First-principles data

bare monoclinic-phase HfO2 (-111) substrate, surface Hf atom (bonded to 6 O, and to Cl of the adsorbate; 1.3 Å below the adsorbate-free surface's top heavy atom; one of 2 alike) beside intact adsorbed MoOCl4, coverage 0.76 per nm² by HSE06 ΔSCF on r2SCAN+rVV10 geometries (remark: its lab check passed, but had no case like this; less sure for a transition metal in a compound) → hafnium 4f7/2 core-electron binding energy shift (ΔCEBE) from the same level in the substrate 0.08 eV